Calculated properties

We ran hybrid DFT (HSE06) on In3AlP3Sb in No. 8 and found that its calculated band gap is 0.75 eV. When Na2PbZnF6 in No. 225 is calculated with hybrid DFT (HSE06), the calculated band gap is 4.61 eV.